Calculated properties

When rhombohedral Zr3SnO8 (R-3) is calculated with GGA-PBEsol (remark: doubtful: the cell and its end members may not have kept one structure), the mixing energy relative to SnO2 and ZrO2 in the Pa-3 structure is 90.16 meV/atom.